First-principles data

Within PBE, BeBC [P-3m1] is found to have a density of 2.67 g/cm3, an energy above the convex hull of competing phases of 304 meV per atom, an atomization energy per atom of 5.80 eV atom⁻¹ and a DOS at E<sub>F</sub> of 0.02 per eV per atom.
Within r²SCAN+rVV10, KBaPtAs [Pnma] is found to have a density of 6.94 g/cm3, an energy above the convex hull of competing phases of 52 meV per atom, an atomization energy per atom of 3.93 eV atom⁻¹ and a DOS at E<sub>F</sub> of 0.11 per eV per atom.
orthorhombic BeSiF<sub>6</sub> [No. 44] was studied in r²SCAN, where its density equals 2.77 g/cm3 and its atomization energy per atom equals 5.05 eV atom⁻¹.
rhombohedral FeLi<sub>2</sub>SbO<sub>6</sub> [No. 146] was studied in PBE, where its density equals 4.90 g/cm3, its energy above the convex hull of competing phases equals 103 meV per atom and its atomization energy per atom equals 4.38 eV atom⁻¹.
triclinic Tl<sub>3</sub>SbS<sub>4</sub> [No. 2] was studied in PBE, where its density equals 5.68 g/cm3, its energy above the convex hull of competing phases equals 4 meV per atom and its atomization energy per atom equals 2.92 eV atom⁻¹. As measured, Tl3SbS4 (P1) has a density of 6.45 g/cm³ (X-ray density, X-ray diffraction).
Within r²SCAN+D4, triclinic LiAsTeS [No. 1] is found to have a density of 4.23 g/cm3, an energy above the convex hull of competing phases of 48 meV per atom and a DOS at E<sub>F</sub> of 0.00 per eV per atom.
Within PBE, orthorhombic MnYGe [No. 62] is found to have a density of 6.18 g/cm3, an energy above the convex hull of competing phases of 73 meV per atom, an atomization energy per atom of 4.47 eV atom⁻¹ and a DOS at E<sub>F</sub> of 0.92 per eV per atom.
Within r²SCAN+D4, monoclinic SF<sub>2</sub> [No. 4] is found to have a density of 2.43 g/cm3 and an energy above the convex hull of competing phases of 336 meV per atom.
KSbS2 [Cc] was studied in r²SCAN+rVV10, where its density equals 3.14 g/cm3, its energy above the convex hull of competing phases equals 27 meV per atom and its atomization energy per atom equals 3.31 eV atom⁻¹. Experiment gives KSbS2 (monoclinic, C2/c) a density of 3.26 g/cm³ (X-ray density).
Within r²SCAN, hexagonal AuNaAs [No. 194] is found to have a density of 7.14 g/cm3, an atomization energy per atom of 2.81 eV atom⁻¹ and a DOS at E<sub>F</sub> of 0.57 per eV per atom.
Within r²SCAN, TlCuTiS3 [Pnma] is found to have a density of 5.36 g/cm3, an energy above the convex hull of competing phases of 0 meV per atom and an atomization energy per atom of 4.25 eV atom⁻¹.
SnV<sub>2</sub>C MAX phase [No. 194] was studied in PBE, where its density equals 7.05 g/cm3, its energy above the convex hull of competing phases equals 21 meV per atom, its atomization energy per atom equals 5.80 eV atom⁻¹ and its DOS at E<sub>F</sub> equals 0.72 per eV per atom.
KBH4 [P42/nmc] was studied in r²SCAN, where its density equals 1.25 g/cm3 and its atomization energy per atom equals 3.19 eV atom⁻¹. Measurements on KBH4 (Fm-3m) find a density of 1.18 g/cm³.
tetragonal Mn<sub>2</sub>KAsS [No. 107] was studied in r²SCAN, where its density equals 3.71 g/cm3 and its atomization energy per atom equals 3.56 eV atom⁻¹.
tetragonal SnRh<sub>2</sub>U [No. 139] was studied in r²SCAN, where its density equals 12.47 g/cm3, its energy above the convex hull of competing phases equals 107 meV per atom, its atomization energy per atom equals 5.47 eV atom⁻¹ and its DOS at E<sub>F</sub> equals 1.06 per eV per atom.
InBr [Fm-3m] was studied in PBE, where its density equals 4.29 g/cm3 and its atomization energy per atom equals 2.52 eV atom⁻¹. As measured, InBr (orthorhombic, Cmcm) has a density of 4.96 g/cm³.
Within r²SCAN, orthorhombic AuPdCa<sub>2</sub> [No. 38] is found to have a density of 6.56 g/cm3, an atomization energy per atom of 3.71 eV atom⁻¹ and a DOS at E<sub>F</sub> of 0.38 per eV per atom.
Within PBE, orthorhombic ZnNa<sub>2</sub>H<sub>4</sub> [No. 70] is found to have a density of 2.09 g/cm3, an energy above the convex hull of competing phases of -23 meV per atom and an atomization energy per atom of 1.92 eV atom⁻¹.
Within PBE, monoclinic Mn<sub>4</sub>Rb<sub>2</sub>S<sub>5</sub> [No. 12] is found to have a density of 3.22 g/cm3, an energy above the convex hull of competing phases of 20 meV per atom and an atomization energy per atom of 3.83 eV atom⁻¹.
Within r²SCAN, cubic InTiNi<sub>2</sub> [No. 225] is found to have a density of 8.33 g/cm3, an energy above the convex hull of competing phases of 22 meV per atom, an atomization energy per atom of 4.47 eV atom⁻¹ and a DOS at E<sub>F</sub> of 0.87 per eV per atom.
Within r²SCAN, orthorhombic PdNaKTe<sub>2</sub> [No. 59] is found to have a density of 4.69 g/cm3 and an energy above the convex hull of competing phases of 28 meV per atom.
rhombohedral Al(SeO<sub>3</sub>)Br·6H<sub>2</sub>O [No. 146] was studied in r²SCAN+rVV10, where its density equals 2.38 g/cm3 and its atomization energy per atom equals 3.80 eV atom⁻¹.
monoclinic CrAgOF<sub>5</sub> [No. 8] was studied in r²SCAN, where its density equals 4.44 g/cm3, its energy above the convex hull of competing phases equals 93 meV per atom and its atomization energy per atom equals 3.66 eV atom⁻¹.
cubic In<sub>3</sub>Ag<sub>4</sub>Sm [No. 229] was studied in r²SCAN, where its density equals 8.84 g/cm3, its energy above the convex hull of competing phases equals 186 meV per atom and its DOS at E<sub>F</sub> equals 0.36 per eV per atom.
monoclinic FeCuLuO<sub>4</sub> [No. 8] was studied in r²SCAN+U, where its density equals 7.08 g/cm3 and its energy above the convex hull of competing phases equals 90 meV per atom.
Within r²SCAN, cubic PdLi<sub>3</sub> [No. 225] is found to have a density of 3.65 g/cm3, an energy above the convex hull of competing phases of 4 meV per atom, an atomization energy per atom of 2.47 eV atom⁻¹ and a DOS at E<sub>F</sub> of 0.25 per eV per atom.
Within r²SCAN+rVV10, tetragonal TlBr [No. 137] is found to have a density of 6.95 g/cm3, an energy above the convex hull of competing phases of 32 meV per atom and an atomization energy per atom of 2.84 eV atom⁻¹. Experiment gives TlBr (CsCl type, Pm-3m) a density of 7.56 g/cm³ and a cohesive energy of 2.389 eV per atom.
Sr2TiReO6 [P4/m] was studied in r²SCAN+U, where its density equals 6.86 g/cm3 and its energy above the convex hull of competing phases equals 14 meV per atom.
Within PBE, triclinic V<sub>5</sub>K<sub>3</sub>O<sub>10</sub> [No. 1] is found to have a density of 3.79 g/cm3, an energy above the convex hull of competing phases of 49 meV per atom, an atomization energy per atom of 5.58 eV atom⁻¹ and a DOS at E<sub>F</sub> of 0.25 per eV per atom.
Within r²SCAN, Heusler AlTiCo<sub>2</sub> [No. 225] is found to have a density of 6.49 g/cm3, an energy above the convex hull of competing phases of -85 meV per atom, an atomization energy per atom of 5.04 eV atom⁻¹ and a DOS at E<sub>F</sub> of 0.25 per eV per atom.
tetragonal NbTaB<sub>2</sub>O<sub>8</sub> [No. 119] was studied in r²SCAN+rVV10, where its density equals 6.65 g/cm3, its energy above the convex hull of competing phases equals 0 meV per atom and its atomization energy per atom equals 7.13 eV atom⁻¹.
Within r²SCAN+rVV10, Ti2Nb5C [C2/m] is found to have a density of 7.41 g/cm3, an energy above the convex hull of competing phases of 45 meV per atom, an atomization energy per atom of 6.66 eV atom⁻¹ and a DOS at E<sub>F</sub> of 1.01 per eV per atom.